DFT results

| Compound | Symmetry | Case | Theory | Remark | Surface energy [J m⁻²] |
|---|---|---|---|---|---|
| CoFeSi2 | P21/m, No. 11 | (10-1) facet | r²SCAN | - | 2.2 |
| Ag2Li4Te3 | P-3m1, No. 164 | (01-13) facet | r2SCAN+D4 | - | 0.4 |
| Nb3TiLaSr3O12 | R-3m, No. 166 | (12-32) facet | r²SCAN | - | 1.3 |
| ZnSb2 | C2/c | (111) surface | r²SCAN | - | 0.4 |
| Ru3PaB | Pm-3m, No. 221 | (310) facet | r²SCAN | - | 2.6 |
| Au7Cs3 | P-1, No. 2 | (110) facet | r2SCAN+rVV10 | - | 0.6 |
| Ba3TiO5 | Amm2 | (010) surface | r²SCAN | - | 0.7 |
| ZrPb6O8 | I4/mmm, No. 139 | (001) facet | r²SCAN | - | 0.1 |
| SnGeSeS | Pmn21 | (021) surface | r2SCAN+rVV10 | - | 0.4 |
| ordered RuTe1.5Se0.5 | P21, No. 4 | (10-1) facet | r²SCAN | - | 1.1 |
| ScMg2S3 | P-3m1, No. 164 | (10-12) facet | r2SCAN+rVV10 | - | 0.7 |
| Si2O3CN2 | R32, No. 155 | (21-31) facet | r2SCAN+rVV10 | may be polar | 1.2 |
| ScLuTe2 | P-3m1, No. 164 | (10-11) facet | r2SCAN+rVV10 | - | 1.0 |
| Zr2V3Al | P63/mmc | (10-10) surface | r²SCAN | - | 1.9 |
| double perovskite Sr2AlTaO6 | Fm-3m | (110) surface | r²SCAN | - | 1.6 |
| Ag3Mn | Imma, No. 74 | (112) facet | r²SCAN | - | 1.2 |
| PbGe2O6 | P321, No. 150 | (10-12) facet | r²SCAN | - | 1.3 |
| Pd3SeS2 | P42/mmc, No. 131 | (116) facet | r2SCAN+rVV10 | - | 1.0 |
| Cr2BeSi3 | P3112 | (11-20) surface | r²SCAN | - | 2.0 |
| Ga3Mo2Ta7 | P42/mmc, No. 131 | (100) facet | r²SCAN | - | 2.4 |
| AlMn2B2 MAB phase | - | (111) facet | PBEsol | - | 2.6 |
| Na3C6S | P21/m, No. 11 | (001) facet | PBEsol | - | 0.2 |
| PtOsZr2Sb2 | I-42d, No. 122 | (112) facet | r²SCAN | may be polar | 1.7 |
| Bi11Mg12Ba6Sb | P31m, No. 157 | (11-22) facet | r²SCAN | - | 0.4 |
| CrVB2 | Amm2, No. 38 | (111) facet, spin-restricted | r²SCAN | - | 3.1 |
| HfFeBiPbO6 | R3, No. 146 | (11-20) facet | r2SCAN+U | - | 0.9 |
| ordered CsRb0.5K0.5HfMoN4 | P21, No. 4 | (101) facet | r²SCAN | - | 1.1 |
| defect chalcopyrite HgGa2S4 | I-4 | (101) surface | r2SCAN+rVV10 | - | 0.6 |
| Mo2Ti3AlN3 | P4/mmm, No. 123 | (110) facet | r²SCAN | - | 1.6 |
| FeSbO3 | Pnma, No. 62 | (010) facet | r2SCAN+U | perhaps lowered by a distortion | 0.4 |
| TiSe7 | P21/m | (20-5) surface | r2SCAN+D4 | - | 0.2 |
| GdFeNi4 | Pmma | (001) surface | r²SCAN | - | 2.0 |